DFT results

GGA-PBEsol gives ordered CdSi0.5Ge0.5P2 in I-4 a hole mass (harmonic mean over directions) of 0.232 m_e, a shear modulus (Hill average) of 38.81 GPa, a Young's modulus (Hill average) of 100.0 GPa, a highest zone-centre vibration of the computed cell of 460.2 cm⁻¹, an energy of mixing from CdSiP2 and CdGeP2 in the I-42d structure of -0.047 meV/atom and a Poisson's ratio (Hill average) of 0.288.
rVV10 predicts that a Zr dopant on a Nb site in 1T-NbSe2 (25% Zr-doped) has a density of states within about 0.4 eV of the Fermi level of 0.579 states/eV per atom.
r²SCAN predicts that Mg2GeSe4 in I-42m (remark: doubtful) has a hole mass (harmonic mean over directions) of 1.375 m_e.
LDA gives Mo3NbS2Se6 in P3m1 a density of states within about 0.4 eV of the Fermi level of 0.239 states/eV per atom.
PBEsol+DMFT predicts that the AlCoGe(100) surface in P4/nmm (7.8 Å thin film) has a largest lasting moment of a d shell in the paramagnet of 0.193 μB, a largest instantaneous moment of a d shell of 1.359 μB and a mass enhancement of the quasiparticles of 1.279.
GGA-PBEsol gives the (11-20) surface of Mg2Cd3S4Te in R3m (4.2 Å film) a surface energy of 0.3 J/m².
GGA-PBEsol gives Na6OTe2 in P-3m1 a mean electron effective mass of 0.19 electron masses.
vdW-DF-C09 predicts that Ga2Cu6Ti3Ta in Cm (remark: doubtful: it includes the strain energy of another functional's geometry) has a formation energy of 0.0 eV per atom.
HSE06+D3 gives AsPN2F4 in Cm a shear modulus (Hill average) of 7.21 GPa, a Young's modulus (Hill average) of 18.74 GPa, an energy of mixing from PNF2 and AsNF2 in the Cmc21 structure of 9.240 meV/atom and a Poisson's ratio (Hill average) of 0.300.
HSE predicts that the (010) surface of EuCl2 in Pnma (8.8 Å film) has an ionization potential of 5.5 eV.
WC gives Ga7N4P3 in R3m (remark: doubtful: it includes the strain energy of another functional's geometry) a formation energy of -0.3 eV per atom.
r²SCAN gives Pb substituting for As in Cu3AsS4 in P-43m (1 in 4) a lattice constant a of 5.298 Å, a mean distance from the doped site to its 4 nearest neighbours of 2.577 Å and a change in volume per atom of 2.438 %.